SmMo6S8 (R-3)
functional: r2SCAN
average Bader volume of Sm: 18.4 Å³
average Bader volume of Mo: 13.2 Å³
average Bader volume of S: 22.3 Å³

Au<sub>2</sub>Y<sub>5</sub> (#15)
functional: r2SCAN
average Bader volume of Y: 22.1 Å³
average Bader volume of Au: 43.9 Å³